Computed values

Calculations on CaFe2Ga2C in #123 with r²SCAN yield a T_CW of -263 K.